compound & case & functional & remark & minimum S–H bond length [Å] & longest S–H bond length [Å] & S–Hf(surf) bond length [Å] & perpendicular height above the outermost heavy atom of the adsorbate-free substrate [Å] \\
\hline
amorphous HfO2 with 6.7 F per nm² & S atom (bonded to 2 H, and to Hf of the surface) of intact adsorbed H2S, coverage 0.84 per nm² & r²SCAN+rVV10 & one small patch, and a learned potential made the glass; the surface is metastable, as it has a lower form & 1.34 & 1.35 & 2.80 & 0.0 \\